First-principles data

We ran r²SCAN+SOC on the (100) facet of LaRu2SiAs (I4mm, tetragonal) (d_slab = 12.6 Å) and found that its calculated energy gap is 0.0 eV.